crystal & symmetry & case & functional & remark & result \\
\hline
FePtNi$_{6}$ & Cmcm & -0.75% biaxial strain parallel to (010) & DFT (PBEsol) & - & DOS within ~0.4 eV of E$_{F}$ 1.164 states/eV per atom; spin polarisation in the vicinity of the Fermi level -51.41 %; maximum site-projected spin moment 2.848 μB; strain energy E$_{s}$ 1.637 meV per atom; avg. in-plane stress (+ = tension) -3.241 GPa \\
La$_{4}$As$_{3}$ & I$\bar{4}$3d & - & vdW-DF-cx & - & DOS within ~0.4 eV of E$_{F}$ 0.811 states/eV per atom \\
CoNi4Si10 & C2/m & -1% biaxial strain in the (001) plane & DFT (PBE) & - & DOS within ~0.4 eV of E$_{F}$ 0.230 states/eV per atom; strain energy E$_{s}$ 1.807 meV per atom; avg. in-plane stress (+ = tension) -2.058 GPa \\
W$_{2}$MoN$_{3}$ & R3 & +0.8% biaxial strain parallel to (0001) & DFT (PBEsol) & - & DOS within ~0.4 eV of E$_{F}$ 0.669 states/eV per atom; strain energy E$_{s}$ 1.405 meV per atom; avg. in-plane stress (+ = tension) 2.968 GPa \\
Th2Co17 & R-3m & - & DFT (PBEsol) & - & DOS within ~0.4 eV of E$_{F}$ 1.228 states/eV per atom; spin polarisation in the vicinity of the Fermi level -57.90 %; maximum site-projected spin moment 1.608 μB \\
IrCu$_{3}$Al$_{8}$ & C222 & +1.5% biaxial strain parallel to (010) & DFT (PBE) & - & DOS within ~0.4 eV of E$_{F}$ 0.390 states/eV per atom; avg. in-plane stress (+ = tension) 2.906 GPa \\
RuH3 & R-3c & - & DFT (PBE) & - & DOS within ~0.4 eV of E$_{F}$ 0.478 states/eV per atom; spin polarisation in the vicinity of the Fermi level -13.16 %; maximum site-projected spin moment 0.326 μB \\
Si$_{5}$GeP$_{8}$ & Pm & - & PW91 & - & DOS within ~0.4 eV of E$_{F}$ 0.133 states/eV per atom \\
RuNi$_{7}$Si$_{4}$ & P$\bar{3}$m1 & pressure: 5 GPa & DFT (PBE) & - & DOS within ~0.4 eV of E$_{F}$ 0.531 states/eV per atom \\
MoSTe & P3m1 & -1% biaxial strain parallel to (0001) & DFT (LDA) & - & DOS within ~0.4 eV of E$_{F}$ 0.126 states/eV per atom \\
β-BiPd & - & - & PW91 & - & DOS within ~0.4 eV of E$_{F}$ 0.471 states/eV per atom \\
Mo3ReS6Se2 & P3m1 & - & vdW-DF & - & DOS within ~0.4 eV of E$_{F}$ 0.252 states/eV per atom \\
TaSe$_{2}$ & C2/m & - & optB88-vdW & - & DOS within ~0.4 eV of E$_{F}$ 0.438 states/eV per atom \\
Sc$_{2}$TaNbRu$_{4}$Si$_{4}$ & Pm & [001]–[100] shear strain: +2.25% & DFT (PBEsol) & - & DOS within ~0.4 eV of E$_{F}$ 0.576 states/eV per atom \\
Bi$_{8}$Se$_{3}$S & P3m1 & +1.6% strain applied along the [0001] axis & PW91 & - & DOS within ~0.4 eV of E$_{F}$ 0.429 states/eV per atom \\
FeCoSn$_{2}$ & P6/mmm & +1.2% biaxial strain parallel to (0001) & DFT (PBEsol) & - & DOS within ~0.4 eV of E$_{F}$ 0.884 states/eV per atom; spin polarisation in the vicinity of the Fermi level -11.79 %; maximum site-projected spin moment 2.039 μB \\
Ta$_{2}$MoCo$_{9}$ & R$\bar{3}$m & -1.6% strain applied along the [0001] axis & DFT (r2SCAN) & - & DOS within ~0.4 eV of E$_{F}$ 0.818 states/eV per atom \\
RuPt5GeSi5 & Pm & - & DFT (PBE) & - & DOS within ~0.4 eV of E$_{F}$ 0.257 states/eV per atom \\
Mo6SnS8 & R-3 & - & DFT (PBE) & doubtful & DOS within ~0.4 eV of E$_{F}$ 0.495 states/eV per atom \\
NbWSi4 & P21/m & +2.4% biaxial strain in the (001) plane & DFT (PBE) & - & DOS within ~0.4 eV of E$_{F}$ 0.268 states/eV per atom \\
LiV2O4 & Fd-3m & +1.5% biaxial strain in the (001) plane & rSCAN & - & DOS within ~0.4 eV of E$_{F}$ 0.362 states/eV per atom; spin polarisation in the vicinity of the Fermi level 94.55 %; maximum site-projected spin moment 1.431 μB \\
TiTaNbN$_{3}$ & C2/c & - & DFT (LDA) & - & DOS within ~0.4 eV of E$_{F}$ 0.386 states/eV per atom; total energy with respect to the Imm2-ordered phase -6.240 meV per atom \\
ZrMoCS & P$\bar{6}$m2 & 0% unlike-species pairs, P$\bar{6}$m2 ordering & DFT (PBEsol) & - & DOS within ~0.4 eV of E$_{F}$ 0.526 states/eV per atom; energy measured from that of the P$\bar{6}$m2 ordering with an unlike-pair fraction of 100% 40.27 meV per atom \\
HfNbTi$_{2}$O$_{8}$ & P422 & -2.4% equibiaxial strain in (100), other strain components zero & DFT (PBEsol) & doubtful: the cells may differ in a second way, such as a distortion that only some of them made, so their differences needn't come from the stated change & DOS within ~0.4 eV of E$_{F}$ 0.297 states/eV per atom; spin polarisation in the vicinity of the Fermi level 67.18 %; strain energy E$_{s}$ 22.66 meV per atom; avg. in-plane stress (+ = tension) -15.57 GPa \\